DFT results

Compound, Case, Theory, Remark, Result
gaseous IrCp(CO)(py)⁻, "doublet, anion of: carbonyl(cyclopentadienyl)(pyridine)iridium", ωB97X-D3(BJ), -, Hirshfeld spin population on the carbonyl ligand 0.01; Hirshfeld spin population on the pyridine ligand 0.98
gaseous IrCp(CO)(N2)⁺, "doublet, cation of: carbonyl(cyclopentadienyl)(dinitrogen)iridium", ωB97X-D3(BJ), -, Hirshfeld spin population on the carbonyl ligand 0.10; Hirshfeld spin population on the dinitrogen ligand 0.07
gaseous IrCp(CO)(CNMe)⁺, "doublet, cation of: carbonyl(cyclopentadienyl)(methyl isocyanide)iridium", ωB97X-D3(BJ), -, Hirshfeld spin population on the carbonyl ligand 0.10; Hirshfeld spin population on the methyl isocyanide ligand 0.08
gaseous IrCp(CO)(PH3)⁻, "doublet, anion of: carbonyl(cyclopentadienyl)(phosphine)iridium", ωB97X-D3(BJ), the ion is at best metastable, Hirshfeld spin population on the carbonyl ligand 0.15; Hirshfeld spin population on the phosphine ligand 0.16
gaseous RhCp(CO)(PH3)⁻, "doublet, anion of: carbonyl(cyclopentadienyl)(phosphine)rhodium", ωB97X-D3(BJ), -, Hirshfeld spin population on the carbonyl ligand 0.15; Hirshfeld spin population on the phosphine ligand 0.12
gaseous CoCp(CO)(NH3)⁺, "doublet, cation of: ammine(carbonyl)(cyclopentadienyl)cobalt", ωB97X-D3(BJ), -, Hirshfeld spin population on the carbonyl ligand 0.00; Hirshfeld spin population on the ammine ligand 0.01